DFT results

compound, space group, system, theory, result
tetragonal AlCoFe2, No. 123, -, DFT-PBE, unit-cell parameter a 3.554 angstrom; unit-cell edge length c 3.776 angstrom
monoclinic AgNa4Cl5, No. 12, "Te substituting for Cl (site 3 of 3), site fraction 1/15", DFT-r2SCAN, "unit-cell parameter a 6.818 angstrom; cell length b 19.98 angstrom; unit-cell edge length c 4.011 angstrom; doped-site bond distance d_avg, averaged over the 6 nearest neighbours 2.929 angstrom; atomic volume change ΔΩ/Ω0 2.812 %"
orthorhombic Al4AuCoMn2, No. 47, -, DFT-PBEsol, unit-cell parameter a 2.863 angstrom; cell length b 5.660 angstrom; unit-cell edge length c 6.460 angstrom; density 7.514 g/cm³; average distance from each atom to its closest neighbor 2.548 angstrom; mean Au–neighbor distance (12 nearest neighbors) 2.715 angstrom
trigonal Al2Ga4N3P3, No. 156, -, DFT-PBE, unit-cell parameter a 3.521 angstrom; unit-cell edge length c 17.50 angstrom
hexagonal NbBaS3, No. 194, "Zr substituting for Nb, site fraction 1/6", DFT-r2SCAN, "unit-cell parameter a 6.924 angstrom; unit-cell edge length c 5.794 angstrom; doped-site bond distance d_avg, averaged over the 6 nearest neighbours 2.564 angstrom; atomic volume change ΔΩ/Ω0 1.376 %"
trigonal AlBN2, No. 156, -, DFT-PBEsol, unit-cell parameter a 2.851 angstrom; unit-cell edge length c 4.669 angstrom; density 3.324 g/cm³; average distance from each atom to its closest neighbor 1.641 angstrom; mean Al–neighbor distance (4 nearest neighbors) 1.824 angstrom
HfSeTe, P3m1, -, PBE+D3(BJ), unit-cell parameter a 3.792 angstrom; unit-cell edge length c 6.362 angstrom; density 8.070 g/cm³; average distance from each atom to its closest neighbor 2.735 angstrom; mean interlayer d-spacing 6.362 angstrom
orthorhombic Pb5SeTe4, No. 69, -, DFT-PBE, unit-cell parameter a 6.443 angstrom; cell length b 6.533 angstrom; unit-cell edge length c 32.65 angstrom